Simulation summary

r2SCAN run on Eu₃Re₂O₁₀ in No. 12 finished: magnetisation = 1.15 T, spin polarisation at Fermi level = 100 %
r2SCAN run on Ag in R-3m finished: electrons per atom (filled shells, Ag 4d) = 9.9, band centre from the Fermi level (filled shells, Ag 4d) = -4.74 eV